Q: What does MACE-MPA-0 (machine-learned potential) give for Mo3PtS4Te4 (R3m)?
A: The formation energy per atom is -0.5 eV atom⁻¹.

Q: What does LAK give for rhombohedral TaLiO₃ (#167) (+6.75% shear strain between [0001] and [1-100])?
A: The calculated direct gap E_g,dir is 3.962 eV.
Measurements on unstrained TaLiO3 (R3c) find a smallest direct gap of 4.9 eV (298 K).